Simulation summary

formula  symmetry  method  lattice parameter along the a axis [Å]  c [Å]  ρ [g/cm^3]  mean distance to the closest neighbouring atom [Å]
AlBN2  P-6m2, no. 187  rVV10  2.888  6.982  2.167  1.667